Q: What does r²SCAN+rVV10 with PBEsol's Born charges and ε∞ give for Hf4Sr5O13 (Cmc2_1) (remark: not checked against measurements)?
A: The static dielectric constant ε_0 (at 0 K) is 25.0.

Task: estimate the r²SCAN+rVV10 with PBEsol's Born charges and ε∞ result for Ti4Ba5O13 (Fmm2) (remark: this method missed its lab check; functionals disagree over twofold along one direction; the cell is polar, so this may be a frozen ferroelectric's response).
Answer: static dielectric constant ε_0 (at 0 K) 46.6